[DFT (LDA)] BaCaMgMoO6 (F-43m): formation energy = -3.08 eV/atom
[SevenNet-l3i5+D3(BJ) (machine-learned potential)] Cs2AgAuCl5F (Fmm2): formation energy = -1.29 eV/atom
[DFT-HSE06] Ru6Ta3Mo3Ni4 (Fmm2) (remark: doubtful: it includes the strain energy of another functional's geometry): formation energy = 0.03 eV/atom
[DFT-PBEsol] ScGaNb2O8 (P-1): formation energy = -2.81 eV/atom